DFT results

compound & system & functional & remark & result \\
\hline
Cl-terminated Si(100)-(2×1) (initially one Cl per dimer atom) with 6.8 Cl atoms per nm² replaced by F & recoil ejection of F from the surface, single recoil event of 6.915 eV, outermost F knocked outward at 0° to the surface normal, 1 F-Si bond to the substrate, 1.18 nm² supercell at 0 K & r2SCAN molecular dynamics & - & potential energy change at 6.73 fs 1.65 eV; potential energy change at 14.89 fs 3.40 eV; potential energy change at 25.4 fs 4.63 eV; potential energy change at 36.56 fs 5.37 eV; potential energy change at 53.1 fs 5.86 eV; potential energy change at 72.29 fs 5.93 eV \\
bare Pt(111) surface & one impact of a neutral 4 eV Xe atom, projectile launched 45° from the normal, aimed to miss one top-layer platinum atom by 0.70 Å and another by 1.57 Å, 0 K substrate, depths taken from the highest host atom, negative above it & r2SCAN molecular dynamics & one trajectory, not a mean & potential energy change at 167.1 fs 1.85 eV; potential energy change at 179.1 fs 1.60 eV; potential energy change at 215.1 fs 1.10 eV; potential energy change at 251.1 fs 1.03 eV; potential energy change at 323.1 fs 0.80 eV; potential energy change at 359.1 fs 0.57 eV \\
bare W(100) surface & one impact of a neutral 15 eV He atom, perpendicular impact on a slab at 0 K, lateral offsets of 0.70 Å from an uppermost W and 1.57 Å from W lying 1.5 Å below the top, depth positive below the highest host atom & r2SCAN molecular dynamics & one trajectory, not a mean & potential energy change at 0.5 fs 0.03 eV; potential energy change at 2.9 fs 0.10 eV; potential energy change at 5.3 fs 0.26 eV; potential energy change at 7.8 fs 1.29 eV; potential energy change at 11.1 fs 10.07 eV; potential energy change at 14 fs 2.27 eV \\